| crystal | method | initial-state W-F bond length for the ligand that is lost [Å] | total Wiberg-Mayer bond order to the leaving ligand | relaxed bond force constant k_relaxed for the bond that dissociates [N/m] | sum of Bader atomic charges over the leaving ligand in the reactant [e] | electronic dissociation energy to unrelaxed fragments [kJ/mol] |
|---|---|---|---|---|---|---|
| gas-phase reaction WO2F2 → WO2F + F | PBE0-D3(BJ) | 1.842 | 0.74 | 507 | -0.64 | 597 |